Zn₃Au₄Ti in #123, point defect Au_Ti (q = 0), 32-atom cell
functional: HSEsol
mean density of states in a window of roughly ±0.4 eV centred on EF: 0.368 states/eV per atom

Pd13Ag3 in Amm2, Au substituting for Pd (site 5 of 7), 1 in 26
functional: HSE06
mean density of states in a window of roughly ±0.4 eV centred on EF: 0.941 states/eV per atom

AcMnOTe2 in C2/m
functional: PBEsol
remark: not the ground state
mean density of states in a window of roughly ±0.4 eV centred on EF: 0.352 states/eV per atom
spin polarization around the Fermi energy: 33.43 %
maximum local spin moment: 3.694 μB

VNbF₆ in #225
functional: PBEsol
remark: not the ground state
mean density of states in a window of roughly ±0.4 eV centred on EF: 0.695 states/eV per atom
spin polarization around the Fermi energy: -36.11 %
maximum local spin moment: 2.052 μB

Gd₃MgO in #166, point defect Mn_Mg, 1 in 6
functional: r2SCAN
mean density of states in a window of roughly ±0.4 eV centred on EF: 0.783 states/eV per atom
spin polarization around the Fermi energy: -1.96 %
net spin magnetization integrated over the cell: 3.746 μB
maximum local spin moment: 7.144 μB

Sn₉Cu₁₀Cd₂Au₃La₆ in #5, close pair
functional: PBEsol
mean density of states in a window of roughly ±0.4 eV centred on EF: 0.440 states/eV per atom

WNb₂CN₂ in #187
functional: HSE06
mean density of states in a window of roughly ±0.4 eV centred on EF: 0.164 states/eV per atom

GdNiZn in P31m, Ag substituting for Ni (9-fold site), 1 in 9
functional: HSE06
mean density of states in a window of roughly ±0.4 eV centred on EF: 0.528 states/eV per atom
spin polarization around the Fermi energy: 7.87 %
net spin magnetization integrated over the cell: 66.94 μB
maximum local spin moment: 7.182 μB